## rutile magnesium fluoride, H in an interstitial position
DD-RSH-CAM results
nearest-neighbour distance d_NN of H (neighbour: F), charge +1: 1.09 angstrom
nearest-neighbour distance d_NN of H (neighbour: Mg), charge -1: 1.88 angstrom